Calculated properties

Within r²SCAN, NiGaSn [F-43m] is found to have a density of states within about 0.2 eV of the Fermi level of 0.320 states/eV per atom, a mean Fermi velocity of 10.26 10⁵ m/s, a shear modulus (Hill average) of 44.46 GPa, a Young's modulus (Hill average) of 117.1 GPa, an elastic constant C11 of 164.4 GPa and an elastic constant C12 of 77.43 GPa. Within vdW-DF2, HfNbCS [P$\bar{6}$m2] is found to have a density of states within about 0.2 eV of the Fermi level of 0.386 states/eV per atom. YScHf [I4mm] was studied in r²SCAN, where its density of states within about 0.2 eV of the Fermi level equals 1.551 states/eV per atom, its mean Fermi velocity equals 2.095 10⁵ m/s, its Drude plasma energy (mean over directions) equals 2.977 eV, its Drude plasma energy (in the basal plane) equals 3.337 eV, its Drude plasma energy (along c) equals 2.077 eV and its resistivity times mean free path, ρλ (mean over directions) equals 13.43 10⁻¹⁶ Ω m². La$_2$CdSi$_2$ [Immm] was studied in HSE06, where its density of states within about 0.2 eV of the Fermi level equals 0.729 states/eV per atom. VIr$_2$Rh [P4/mmm] was studied in optB88-vdW, where its density of states within about 0.2 eV of the Fermi level equals 0.572 states/eV per atom, its mean Fermi velocity equals 4.818 10⁵ m/s, its shear modulus (Hill average) equals 194.3 GPa, its Young's modulus (Hill average) equals 479.5 GPa, its elastic constant C11 equals 501.6 GPa and its elastic constant C12 equals 193.9 GPa. Within GGA-PBEsol, PdCu [C2/m] is found to have a density of states within about 0.2 eV of the Fermi level of 0.594 states/eV per atom and a mean Fermi velocity of 3.993 10⁵ m/s. Within OFR2, PdPt$_2$Bi$_2$ [R$\bar{3}$m] is found to have a density of states within about 0.2 eV of the Fermi level of 0.418 states/eV per atom. Within N12, Rh$_5$Ge$_3$ [Cmmm] (cell parameters taken from Rh$_5$Sn$_3$) is found to have a density of states within about 0.2 eV of the Fermi level of 0.539 states/eV per atom. SrAg$_2$Ge$_2$ [I4/mmm] (cell parameters taken from SrNi$_2$Ge$_2$) was studied in r2SCAN+SOC, where its density of states within about 0.2 eV of the Fermi level equals 0.236 states/eV per atom. MoP [P$\bar{6}$m2] (-2% (11$\bar{2}$0) biaxial strain) was studied in r²SCAN, where its density of states within about 0.2 eV of the Fermi level equals 0.386 states/eV per atom, its mean Fermi velocity equals 6.233 10⁵ m/s, its Drude plasma energy (mean over directions) equals 5.559 eV, its resistivity times mean free path, ρλ (mean over directions) equals 11.08 10⁻¹⁶ Ω m², its energy relative to the unstrained cell equals 17.68 meV/atom and its mean in-plane stress, positive in tension equals -9.997 GPa. Within HSE06, PdAuAgCu [I$\bar{4}$m2] is found to have a density of states within about 0.2 eV of the Fermi level of 0.228 states/eV per atom and a mean Fermi velocity of 11.57 10⁵ m/s. Within r2SCAN+rVV10, V$_3$N [P6$_3$22] (cell parameters taken from Fe$_3$N) is found to have a density of states within about 0.2 eV of the Fermi level of 1.097 states/eV per atom. CaCu [R$\bar{3}$m] was studied in rev-vdW-DF2, where its density of states within about 0.2 eV of the Fermi level equals 0.588 states/eV per atom. CuAl$_3$ [Pmmn] was studied in HSE06, where its density of states within about 0.2 eV of the Fermi level equals 0.265 states/eV per atom. B2 VRu [Pm-3m] (-1.5% biaxial strain in the (110) plane) was studied in r²SCAN, where its density of states within about 0.2 eV of the Fermi level equals 1.495 states/eV per atom, its mean Fermi velocity equals 3.194 10⁵ m/s, its energy relative to the unstrained cell equals 7.274 meV/atom and its mean in-plane stress, positive in tension equals -5.907 GPa. Y$_2$TiNbGe$_2$ [P$\bar{4}$m2] was studied in r²SCAN (remark: doubtful: two programs disagree under PBEsol), where its density of states within about 0.2 eV of the Fermi level equals 0.576 states/eV per atom. MgAuIn [F$\bar{4}$3m] was studied in HISS, where its density of states within about 0.2 eV of the Fermi level equals 0.339 states/eV per atom, its mean Fermi velocity equals 12.60 10⁵ m/s, its shear modulus (Hill average) equals 21.62 GPa, its Young's modulus (Hill average) equals 58.90 GPa, its elastic constant C11 equals 98.49 GPa and its elastic constant C12 equals 57.63 GPa. Ta$_2$Nb$_2$CN$_3$ [Pmm2] was studied in HSE06, where its density of states within about 0.2 eV of the Fermi level equals 0.359 states/eV per atom. CaAg3Ga [I4mm] was studied in r²SCAN, where its density of states within about 0.2 eV of the Fermi level equals 0.394 states/eV per atom, its Drude plasma energy (mean over directions) equals 5.684 eV, its Drude plasma energy (in the basal plane) equals 5.606 eV, its Drude plasma energy (along c) equals 5.839 eV, its resistivity times mean free path, ρλ (mean over directions) equals 13.05 10⁻¹⁶ Ω m² and its resistivity times mean free path, ρλ (in the basal plane) equals 13.16 10⁻¹⁶ Ω m². Within AM05, TiCrNiAl [F$\bar{4}$3m] (uniaxial [001] strain of +1.2%) is found to have a density of states within about 0.2 eV of the Fermi level of 1.477 states/eV per atom, a mean Fermi velocity of 1.242 10⁵ m/s, a spin polarisation near the Fermi level of -77.03 %, a largest spin moment on one atom of 1.014 μB, an energy relative to the unstrained cell of 0.527 meV/atom and a uniaxial stress, positive in tension of 1.113 GPa. Within LDA, Na$_2$RuBr$_6$ [R$\bar{3}$] is found to have a density of states within about 0.2 eV of the Fermi level of 0.602 states/eV per atom, a spin polarisation near the Fermi level of -94.66 % and a largest spin moment on one atom of 1.330 μB. Within r2SCAN+rVV10, HfMo2NbN4 [Pmm2] (remark: doubtful: the average over energy may be far from the value at the Fermi level itself, and can even change the other way) is found to have a density of states within about 0.2 eV of the Fermi level of 0.288 states/eV per atom. SrAlZn$_2$Si$_2$ [P$\bar{3}$m1] was studied in HSE06, where its density of states within about 0.2 eV of the Fermi level equals 0.265 states/eV per atom. ZrV5O3 [P31m] was studied in r²SCAN, where its density of states within about 0.2 eV of the Fermi level equals 0.766 states/eV per atom.